Calculated properties

[GGA-PBEsol] cubic PdSe2, Br-on-Se substitution (Br_Se), 1-in-16 replacement: density of states within about 0.4 eV of the Fermi level = 0.537 states/eV per atom
[GGA-PBEsol] monoclinic Hf2Y2O7 (C2/m, No. 12), neutral missing Hf atom (v_Hf), supercell of 33 atoms: mean outward shift of the defect site's first shell of neighbours = 0.318 Å, largest shift of a host atom = 0.903 Å
[AM05] rhombohedral AlGaSb2(11-20) surface (R3m, No. 160), 8.7 Å thick layer: calculated smallest direct gap = 1.018 eV
[rev-vdW-DF2] monoclinic ReMoWS6 (Cm, No. 8), isolated sheet, 1 monolayer: work function = 4.4 eV
[r²SCAN] rhombohedral Ti3Ag2TeP6O24 (R3, No. 146): volume = 13 Å³ per atom
[GGA-PBE] tetragonal CoFeBaAs2(1 0 0) surface (I-4m2, No. 119), 7.8 Å thick layer (remark: doubtful): mean distance to the nearest neighbour = 2.504 Å, distance between the film's outermost nuclei = 6.392 Å, shortest distance between two atoms = 2.265 Å
[GGA-PBE] monoclinic Ge3Sn3N8 (Pm, No. 6): density = 5.484 g/cm³, mean distance to the nearest neighbour = 1.910 Å, lattice constant a = 8.490 Å, lattice constant b = 3.283 Å, lattice constant c = 8.536 Å, β of the conventional cell = 119.2 °
[GGA-PBE] monoclinic K3CsCl4 (C2/m, No. 12): lattice constant a = 15.37 Å, lattice constant b = 4.621 Å, lattice constant c = 8.058 Å
[rev-vdW-DF2] trigonal W2SSe3 (P-3m1, No. 164), neutral W on the Se site (W_Se) (site 1 of 3), supercell of 36 atoms: largest spin moment on one atom = 1.129 μB
[GGA-PBEsol] rhombohedral CdPb3S4(11-20) surface (R-3m, No. 166), 4.1 Å thick layer: electron affinity = 3.0 eV
[RPBE] trigonal Zn3MgS4(11-20) surface (P3m1, No. 156), 5.7 Å thick layer: ionization potential = 6.1 eV
[GGA-PBE] hcp Co(0001) surface (P6_3/mmc, No. 194), 6.0 Å thick layer: density of states within about 0.2 eV of the Fermi level = 1.218 states/eV per atom, spin polarisation near the Fermi level = -75.58 %, largest spin moment on one atom = 1.764 μB
[GGA-PBEsol] β-Si3N4(0001) surface, 5.8 Å thick layer: ionization potential = 6.2 eV
[revTPSS] InAlAsSb (R3m), Si substituting for As, 14.3% Si: density of states within about 0.4 eV of the Fermi level = 0.425 states/eV per atom
[r²SCAN] rhombohedral NbZrC2(11-20) surface (R-3m, No. 166), 4.8 Å thick layer: mean distance to the nearest neighbour = 2.196 Å, distance between the film's outermost nuclei = 3.182 Å, shortest distance between two atoms = 2.165 Å
[LDA] alpha-MoB2, neutral missing Mo atom (v_Mo), 24-site supercell, μ_B at the B-rich limit (remark: doubtful: it includes the strain energy of another functional's geometry): defect formation energy = -0.2 eV
[GGA-PBEsol] monoclinic Al2InPAs2(0 1 0) surface (Cm, No. 8), 4.1 Å thick layer: electron affinity = 3.7 eV
[GGA-PBE] Ta2VC3 (Immm): density of states within about 0.2 eV of the Fermi level = 0.424 states/eV per atom
[HSE03] monoclinic Ge2Si (Pm, No. 6), neutral O at an interstitial site (O_i), supercell of 24 atoms: calculated widest gap near the Fermi level = 0.759 eV, calculated gap between filled and empty levels = 0.759 eV
[rVV10] Mo2SSeTe2 (Cm), neutral S vacancy (site 2 of 2), 24-atom cell: mean outward shift of the defect site's first shell of neighbours = -0.044 Å, largest shift of a host atom = 0.122 Å
[GGA-PBEsol] rhombohedral SbFeO3 (R3m, No. 160), neutral missing O atom (v_O), supercell size: 30 atoms, reference: pure elements (remark: doubtful): defect formation energy = 3.2 eV
[r²SCAN] rhombohedral CoRh (R-3m, No. 166), neutral Co on the Rh site (Co_Rh), 32-site supercell, μ_Rh at the Rh-rich limit (remark: doubtful: it includes the strain energy of another functional's geometry): defect formation energy = 0.0 eV
[GGA-PBEsol] monoclinic Ag3CsS2 (C2/m, No. 12): calculated band gap = 0.4 eV
[r²SCAN] VSi2, film with its surfaces parallel to the (0001) planes, around 8 Å in thickness (remark: doubtful): work function = 4.2 eV
[HSE] Al3B2P5 (Cm), S substituting for P (next to 1 Al and 3 B), 1 in 15 (remark: doubtful: the run may have ended in a false, metastable or unconverged electronic or spin state): calculated widest gap near the Fermi level = 1.181 eV, calculated gap between filled and empty levels = 0.000 eV, net spin moment of the cell = 0.000 μB, largest spin moment on one atom = 0.000 μB
[GGA-PBEsol] trigonal Al2InP2As (P3m1, No. 156), neutral As on the P site (As_P) (next to 3 Al and 1 In), supercell size: 24 atoms, reference: pure elements (remark: doubtful): defect formation energy = 0.2 eV
[GGA-PBE] aurostibite (AuSb2): density of states within about 0.4 eV of the Fermi level = 0.442 states/eV per atom
[GGA-PBEsol] tetragonal Cu2Co(0 0 1) surface (I4/mmm, No. 139), 5.5 Å thick layer: surface energy = 1.9 J/m²
[PET-OMat-S (machine-learned potential)] orthorhombic Ni2SiGe (Pmc2_1, No. 26) (remark: without LO-TO splitting): top optical phonon = 363 cm⁻¹
[LDA] Pb2O3 (P21/c), (010) surface, 8.6 Å film (remark: doubtful: it includes the strain energy of another functional's geometry): surface energy = 1.0 J/m²
[HSE06@PBE] triclinic PtPdSe2S2 (P-1, No. 2), isolated sheet, 1 monolayer: calculated smallest direct gap = 2.259 eV
[GGA-PBEsol] monoclinic MnMgSeTe (Pm, No. 6), Ga-on-Mn substitution (Ga_Mn), 1-in-8 replacement: lattice constant a = 6.853 Å, lattice constant b = 3.964 Å, lattice constant c = 6.887 Å, mean distance from the doped site to its 6 nearest neighbours = 2.840 Å, change in volume per atom = 0.552 %